First-principles data

* NbP (space group No. 109), freestanding 0.66 nm (112) film, 6 atomic layers, unlike faces with the top one Nb-terminated, 300 K, current along [11-1]: PBEsol on rescaled r2SCAN geometries (remark: not checked against measurements; functionals differ widely on its moments) ballistic conductance divided by width (G_b/W) 3.41 G₀/nm, ballistic Landauer conductance per cross-sectional area G/A 0.406 ×10¹⁵ S/m², conductance per unit cross section relative to bulk in the ballistic limit 10.6, relative conductivity σ/σ_bulk (constant-τ approximation, same τ for both) 5.41
* the reaction N2* → 2 N* on Hf/N-terminated HfN(100): RPBE//rev-vdW-DF2 (remark: not checked against measurements; the program warned about an electronic state) ΔE of reaction with adsorbates at infinite separation 1.56 eV
* InGaZnO4 (space group No. 10), lithium-on-zinc substitution, Ga and Zn ordered in rows, charge +1, spin 1, about C1 symmetry, nucleus: Zn with 4 O at 1.94 to 1.98 Å, 2.54 Å from the atom with the most spin: PBEsol on HSE06 geometries (remark: the isotropic part lacks core polarization) ⁶⁷Zn isotropic hyperfine interaction A_iso -5.77 MHz, axial hyperfine parameter b(⁶⁷Zn) (where A∥ = a + 2b) 1.69 MHz
* gaseous IrFCl, name: chlorofluoroiridium: ωB97X-D3(BJ) Hirshfeld charge on Ir 0.35 e, Hirshfeld charge on F -0.24 e, Hirshfeld charge on Cl -0.12 e, net Hirshfeld spin population at the Ir site 2.48, net Hirshfeld spin population at the F site 0.21, net Hirshfeld spin population at the Cl site 0.31